1. (001)-oriented molybdenum tetraphosphide surface (C2/c, No. 15), slab thickness = 8.2 Å: LDA (remark: doubtful: it includes the strain energy of another functional's geometry) surface energy γ 1.33 J/m2
2. ordered TaSe<sub>1.25</sub>S<sub>0.75</sub>, nanosheet: PBEsol formation enthalpy -0.93 eV/atom
3. SiV<sub>2</sub>MoO<sub>10</sub> (P-4, No. 81): PBE+D3(BJ) stiffness matrix element C13 17.18 GPa, stiffness matrix element C33 34.78 GPa, stiffness matrix element C44 24.88 GPa
4. Y<sub>2</sub>Sc<sub>2</sub>InN<sub>5</sub> (C2/m, No. 12), neutral V<sub>N</sub> (next to 2 Sc and 4 Y), cell size N<sub>atoms</sub> = 30: PBEsol computed largest gap near E<sub>F</sub> 0.777 eV, computed HOMO-LUMO gap 0.000 eV